{"compound": "amorphous H₁₂Si₁₀₈ (a-Si:H, 10 at.% H)", "system": "reaction Si-Si + HBr → Si-Br + H-Si of one molecule with one Si-Si bond, at one 2.33 Å bond picked for a low transition state, with the attacked Si bonded to 4 Si, and the leaving Si to 4 Si at angles of 89°, 111° and 134° to the bond", "method": "r2SCAN+rVV10", "remark": "a learned potential made the glass; some cells of the glass have a lower form", "ZPE correction to the energy of the reactant complex (relative to the isolated molecule and pristine glass) [eV]": 0.01}